Computed values

We ran LDA on ε-ZrH2 (I4/mmm) and found that its theoretical VBM–CBM gap is 0.0 eV.